DFT results

hydroxylated α-cristobalite SiO2(101) (single silanols, 4.9 OH/nm²), band of the O-H stretch of weakly hydrogen-bonded OH bonded to Hf and Si (mixed with the O-H stretch of hydrogen-bonded OH bonded to Si; one mode per cell) at the reacting site after the step O-HfCl3* + HCOOH → O-HfCl2(O2CH)* + HCl (earlier: HfCl4 binds at O-H and loses Cl as HCl), in-plane cell area of 1.6 nm² by PBEsol (remark: another conformer than in r2SCAN+rVV10; the product may have lower forms) -> average interatomic distance in the bonds that stretch 0.996 Å